Calculated properties

* RbCs3N6Br2 [P4, tetragonal]: r²SCAN (remark: doubtful) electron effective mass 0.74 m₀
* SnMgNa2Se4 [I-4, tetragonal], P = 1.5 GPa: r²SCAN calculated direct gap Eg,dir 2.188 eV